Ti2SiO6 in No. 5 was studied in DFT-r2SCAN, where its mean separation ⟨d⟩ between silicon and its 4 closest neighbors equals 1.625 Å and its mean separation ⟨d⟩ between titanium and its 4 closest neighbors equals 1.812 Å.

Within r2SCAN+D3(BJ), SiSSe in No. 14 is found to have a mean separation ⟨d⟩ between silicon and its 4 closest neighbors of 2.207 Å.

Within DFT-HSE06, BaSiSe3 in C2/m is found to have a mean separation ⟨d⟩ between silicon and its 4 closest neighbors of 2.267 Å.

Within DFT-r2SCAN, Si3Ge3N8 in Cc is found to have a mean separation ⟨d⟩ between silicon and its 4 closest neighbors of 1.738 Å and a mean separation ⟨d⟩ between germanium and its 4 closest neighbors of 1.836 Å.

Within r2SCAN+D3(BJ), SiGe5P6 in No. 8 is found to have a mean separation ⟨d⟩ between silicon and its 4 closest neighbors of 2.295 Å and a mean separation ⟨d⟩ between germanium and its 4 closest neighbors of 2.358 Å.